α-cristobalite SiO2(101) slab with single (Q3) silanols at a coverage of 4.9 nm⁻², In atom (bonded to 3 C, and to O of the surface) of intact adsorbed InEt3, 0.61 nm⁻² coverage
functional: r2SCAN ΔSCF on r2SCAN+rVV10 geometries
remark: its lab check passed, but had no case like this; its calibration, in a metal, may not carry over
indium 3d5/2 ionisation energy referred to the adsorbate-free surface's vacuum level after calibration against a single measured line: 449.09 eV

underdense amorphous InGaZnO4 of density 5.24 g/cm³, Zn atom (bonded to 4 O at 1.90 to 2.06 Å), sample 3, generated by quenching, no defect introduced
functional: HSE06 on r2SCAN geometries
remark: such values missed their lab check; a learned potential made the glass
⁶⁷Zn quadrupolar coupling constant C_Q: 13.7 MHz

bare Ru(0001) surface, (2,4-dimethylpentadienyl)(ethylcyclopentadienyl)ruthenium adsorbed on a full inhibitor layer of (dimethylamino)trimethylsilane (bound by SiMe3(NMe2) → SiC5H14N* + ½ H2; 1.9 per nm²), less one molecule per cell,, slab cell with a surface area of 1.57 nm²
functional: rev-vdW-DF2//r2SCAN+rVV10
remark: not checked against measurements
molecular E_ads, negative for exothermic adsorption: -1.10 eV

diamond cubic Si (Fd-3m, no. 227), O in an interstitial position
functional: hybrid DFT (HSE06)
remark: a further charge may be stable; a lower state may be missing; this method missed its lab check
only stable charge state: 0.00 e

clean α-Al2O3(0001) surface, ordered monolayer of the thiol C12H26S (R-SH → RS* + H*, R = dodecyl, H* on a surface anion), grafting density 5.11 molecules/nm², 1 per simulation cell
functional: optB88-vdW on rev-vdW-DF2 geometries
remark: not checked against measurements
energy change per molecule on reaction of the gas with the uncoated surface (negative if energy is released): -2.81 eV

polar orthorhombic (Pca21) Hf0.5Zr0.5O2 with Sn on 6.25% of the cation sites, zero external stress, single Hf15Zr15Sn2O64 SQS cell, concerted ferroelectric switching via tetragonal geometry
functional: HSE06 on r2SCAN+rVV10 geometries
remark: not checked against measurements
polarization switching barrier: 53.7 meV per formula unit

surface reaction MoOCl4(ads) + BH2(ads) → MoOCl3(ads) + BH2Cl(ads) on Mo(110)
functional: RPBE//rev-vdW-DF2
remark: this method puts whole depositions too far uphill
reaction energy at infinite separation of the adsorbed species: -0.06 eV

OH-terminated m-HfO2(-111) (terminal OH: 2.3 nm⁻², bridging OH: 2.3 nm⁻²), C atom (in C2H7HfNO; bonded to 3 H and N; one of 2 alike) of the adsorbed product of the step (O)2Hf(NMe2)2* + H2O → (O)2Hf(NMe2)(OH)* + HNMe2 (earlier: Hf(NMe2)4 binds at O-H and loses NMe2 as HNMe2, then the grafted group loses NMe2 as HNMe2 to another O-H), 0.76 nm⁻² coverage
functional: r2SCAN ΔSCF on r2SCAN+rVV10 geometries
remark: not checked against measurements; the product may have lower forms
C 1s core-electron binding energy shift (ΔCEBE) relative to C coordinated by 3 H and one N in the free TDMAH molecule: -0.47 eV
initial-state term of ΔEB(C 1s), referenced to C coordinated to 3 H and N in the free Hf(NMe₂)₄ molecule: 0.51 eV
C 1s final-state shift referenced to C bonded to 3 H and N in gaseous TDMAHf: -0.98 eV

β-Si3N4(0001) with 6.0 OH and 6.0 NH per nm², reaction O-H* + HfI4 → O-HfI3* + HI, 1.50 nm² cell, gas at 10 Pa
functional: transition-state theory on rev-vdW-DF2//r2SCAN+rVV10
remark: this method missed its lab check on sticking probabilities; a lower path may exist; includes a surface proton's move; the slab has a lower form
Arrhenius activation energy of the reaction from the adsorbed state at 250 °C: 1.35 eV
log10 of the rate constant from the adsorbed state in s⁻¹ at 250 °C: 0.3

iridium cluster containing 2 atoms, supported on platinum(111), unreacted with the surface
functional: RPBE
remark: the same calculation in r2SCAN+rVV10 missed its lab check
energy of the heaped or upright form less the flat-lying form: 1.54 eV

SiICH2CHCH2* dissociation to CH2CHCH2* + SiI* on CoSi2(111)-Si
functional: harmonic transition-state theory on optB88-vdW//rev-vdW-DF2
remark: the same calculation in rev-vdW-DF2 missed its lab check on barriers
200 °C forward rate constant, log10(k/s⁻¹): 0.7
300 °C forward rate constant, log10(k/s⁻¹): 2.9
400 °C forward rate constant, log10(k/s⁻¹): 4.5
log10(k_rev/s⁻¹) at 300 °C, per site at unit coverages: 4.6

bare W(110), ordered monolayer of the thiol C10H5F17S (R-SH → RS* + ½ H2, R = 1H,1H,2H,2H-perfluorodecyl), 2.83 molecules per nm², 1 per cell
functional: rev-vdW-DF2
remark: this kind of calculation missed its lab check; such tilts were far too large
tail-group tilt (from surface normal): 45 deg